First-principles data

Calculations on CTeZr2 (P6_3/mmc) with r²SCAN+SOC yield a mean atomic volume of 18 Å³/atom.
With PET-OMAD-S (machine-learned potential), we obtain for Al2PdRu (Fm-3m) a mean atomic volume of 13 Å³/atom.